Computed values

According to r²SCAN+rVV10, AuMo2Se4 (No. 227) (remark: not the ground state) has a net moment of 0.71 μB/atom.